- β-Ga2O3 (space group C2/m) doped with 3.2×10²¹ cm⁻³ Ta (8.33% substitution on the Ga sublattice), neutral dopant in a periodic supercell, site coordinated by 6 O, undoped r2SCAN lattice parameters, without SOC: HSE06 on r²SCAN geometries (remark: not checked against measurements; dopant states pin the Fermi level, so the carrier count is an estimate) total spin moment per impurity 1.34 μB, μ(Ta) 0.96 μB, contribution of Ta's neighbours to the magnetic moment -0.01 μB
- N-doped Si (Fd-3m, 7.7×10²⁰ cm⁻³, 1.56 at.% substitutional N), non-SOC calculation, ordered array of charge-neutral dopants, undoped r2SCAN cell parameters, dopant point group 3m: LAK on r²SCAN geometries (remark: not checked against measurements; another form is close in energy, and other methods may prefer it) total spin moment per impurity 1 μB, μ(N) 0.06 μB, contribution of N's neighbours to the magnetic moment 0.25 μB
- 3C-SiC (F-43m) with N on 3.7% of the Si sites (1.8×10²¹ cm⁻³), periodic array of neutral dopants, at the undoped r2SCAN lattice, site symmetry 3m, no spin-orbit coupling: TASK on r²SCAN geometries (remark: not checked against measurements) total spin moment per impurity 1 μB, μ(N) 0.26 μB, contribution of N's neighbours to the magnetic moment 0.28 μB
- β-Ga2O3 (C2/m) with Nb on 2.5% of the Ga sites (9.5×10²⁰ cm⁻³), periodic array of neutral dopants, site beside 6 O, at the undoped r2SCAN lattice, site symmetry m, no spin-orbit coupling: TASK on r²SCAN geometries (remark: not checked against measurements; its carriers are neither clearly free nor bound) total spin moment per impurity 1.67 μB, μ(Nb) 1.31 μB, contribution of Nb's neighbours to the magnetic moment -0.09 μB
- nitrogen-doped diamond (Fd-3m, 1.56% of C sites substituted, 2.8×10²¹ cm⁻³), non-SOC calculation, ordered array of charge-neutral dopants, undoped r2SCAN cell parameters, dopant point group 3m: HSE06 on r²SCAN geometries (remark: not checked against measurements) total spin moment per impurity 1 μB, μ(N) 0.18 μB, contribution of N's neighbours to the magnetic moment 0.41 μB
- 4H-SiC (P63mc) with Ga on 6.25% of the Si sites (3.0×10²¹ cm⁻³), periodic array of neutral dopants, site beside 4 C (hexagonal), at the undoped r2SCAN lattice, site symmetry 3m, no spin-orbit coupling: HSE06 on r²SCAN geometries (remark: not checked against measurements; another form is close in energy, and other methods may prefer it; its carriers are neither clearly free nor bound) total spin moment per impurity 0.82 μB, μ(Ga) 0.07 μB, contribution of Ga's neighbours to the magnetic moment 0.40 μB
- β-Ga2O3 (space group C2/m) doped with 3.2×10²¹ cm⁻³ Nb (8.33% substitution on the Ga sublattice), neutral impurity under periodic boundary conditions, site surrounded by 6 O, site-symmetry group m (C_s), cell held at the undoped r2SCAN lattice, without spin-orbit coupling: DFT (r2SCAN) (remark: not checked against measurements; dopant states pin the Fermi level, so the carrier count is an estimate) total spin moment per impurity 1.82 μB, μ(Nb) 1.37 μB, contribution of Nb's neighbours to the magnetic moment 0.04 μB
- 4H-SiC (P63mc) doped with indium to 3.0×10²¹ cm⁻³ (6.25% of the carbon sites), ordered neutral h-site dopants, 4 Si neighbors, undoped-host lattice (r2SCAN), site sym. 3m, w/o SOC: TASK on r²SCAN geometries (remark: not checked against measurements; another form is close in energy, and other methods may prefer it) total spin moment per impurity 0.11 μB, μ(In) 0.03 μB, contribution of In's neighbours to the magnetic moment 0.02 μB
- 3C-SiC:In (F-43m, [In] = 1.8×10²¹ cm⁻³, 3.7% of C sites), periodic dopants in charge state q = 0, undoped lattice parameters from r2SCAN, w/o SOC: HSE06 on r²SCAN geometries (remark: not checked against measurements) total spin moment per impurity 0.42 μB, μ(In) 0.09 μB, contribution of In's neighbours to the magnetic moment 0.08 μB
- bromine-doped 2H-MoSe2 (P63/mmc) at a doping concentration of 2.0×10²¹ cm⁻³ (6.25% of Se sites), bulk layered material, ordered neutral dopants, lattice constants fixed at pristine r2SCAN+rVV10 values, SOC neglected: LAK on r²SCAN+rVV10 geometries (remark: not checked against measurements; its carriers are neither clearly free nor bound) total spin moment per impurity 0.97 μB, μ(Br) 0.04 μB, contribution of Br's neighbours to the magnetic moment 1.2 μB
- 4H-SiC (P63mc) doped with gallium to 1.0×10²¹ cm⁻³ (2.08% of the carbon sites), ordered neutral h-site dopants, 4 Si neighbors, undoped-host lattice (r2SCAN), site sym. 3m, w/o SOC: HSE06 on r²SCAN geometries (remark: not checked against measurements; another form is close in energy, and other methods may prefer it) total spin moment per impurity 1 μB, μ(Ga) 0.23 μB, contribution of Ga's neighbours to the magnetic moment 0.18 μB
- GaN (P63mc) with Cd on 2.78% of the Ga sites (1.2×10²¹ cm⁻³), periodic array of neutral dopants, at the undoped r2SCAN lattice, no spin-orbit coupling: HSE06 on r²SCAN geometries (remark: not checked against measurements; its carriers are neither clearly free nor bound) total spin moment per impurity 1 μB, μ(Cd) 0.05 μB, contribution of Cd's neighbours to the magnetic moment 0.50 μB
- titanium-doped R3m InGaZnO4 with a dopant concentration of 3.1×10²¹ cm⁻³ (25% of the gallium sites), Ga and Zn ordered into separate layers, periodic impurities in the neutral charge state, lattice vectors from r2SCAN before doping, SOC off: DFT (r2SCAN) (remark: not checked against measurements; dopant states pin the Fermi level, so the carrier count is an estimate) total spin moment per impurity 0.32 μB, μ(Ti) 0.28 μB, contribution of Ti's neighbours to the magnetic moment -0.02 μB
- hexagonal 2H-MoSe2 (P63/mmc) with Se sites 2.08% occupied by N (6.7×10²⁰ dopants/cm³), bulk layered material, ordered neutral dopants, lattice constants fixed at pristine r2SCAN+rVV10 values, SOC neglected: LAK on r²SCAN+rVV10 geometries (remark: not checked against measurements; its carriers are neither clearly free nor bound) total spin moment per impurity 0.79 μB, μ(N) 0.14 μB, contribution of N's neighbours to the magnetic moment 0.04 μB
- 2H-WSe2 (P63/mmc) with Nb on 12.5% of the W sites (2.0×10²¹ cm⁻³), bulk layered crystal, periodic array of neutral dopants, at the undoped r2SCAN+rVV10 lattice, no spin-orbit coupling: TASK on r²SCAN+rVV10 geometries (remark: not checked against measurements) total spin moment per impurity 0.11 μB, μ(Nb) 0.02 μB, contribution of Nb's neighbours to the magnetic moment 0.00 μB
- niobium-doped R3m InGaZnO4 with a dopant concentration of 3.1×10²¹ cm⁻³ (25% of the gallium sites), crystal with separate Ga and Zn layers, neutral dopants in a periodic supercell, undoped r2SCAN lattice parameters, C_s site symmetry, without SOC: HSE06 on r²SCAN geometries (remark: not checked against measurements; another form is close in energy, and other methods may prefer it) total spin moment per impurity 1.26 μB, μ(Nb) 0.85 μB, contribution of Nb's neighbours to the magnetic moment 0.04 μB